Computed values

| Formula | System | Method | Remark | Result |
|---|---|---|---|---|
| α-cristobalite SiO2(101) with 4.9 single silanols per nm² | etch step (*O)3Si(OH) + HF(g) + NH3(g) → (*O)3SiF + H2O(g) + NH3(g) (HF replacing OH, with NH3 as the proton's relay), 1.63 nm² cell | HSE06-D3(BJ)//r2SCAN+rVV10 | not checked against measurements; a proton is already shared or passed in the adsorbed state; other bonds change too | co-adsorption energy of both molecules before reaction (negative if bound) -1.76 eV |
| Si3N4 (amorphous, surface NH2: 4.3 nm⁻², surface NH: 4.3 nm⁻²) | etch step (*N)2(*NH)Si(NH2) + HF(g) + NH3(g) → (*N)2(*NH)SiF + NH3(g) + NH3(g) (HF replacing NH2, with NH3 as the proton's relay), Si site with initial Si-N bond lengths of 1.71, 1.71, 1.81 and 1.85 Å, cleavage of the 1.71 Å bond, 1.16 nm² surface cell | rev-vdW-DF2//r2SCAN+rVV10 | not checked against measurements; a proton is already shared or passed in the adsorbed state; one patch of a glass that a learned potential made; one site of one small amorphous model; the surface is metastable, as it has a lower form | co-adsorption energy of both molecules before reaction (negative if bound) -1.61 eV |
| mono-I-terminated Ge(100)-(2×1) (one I bonded to each dimer atom) | etch step (*Ge)2(*GeI)GeI + H2O(g) + H2O(g) → (*Ge)2(*GeI)Ge(OH) + HI(g) + H2O(g) (H2O replacing I, with a second H2O as the proton's relay), cell area 1.28 nm² | r2SCAN+rVV10 | not checked against measurements | co-adsorption energy of both molecules before reaction (negative if bound) -0.62 eV; reaction energy (from the separated reactants to the separated products) 0.68 eV; reaction energy (from the separated reactants to the adsorbed products, before desorption) 0.07 eV; desorption energy of both gaseous products 0.61 eV |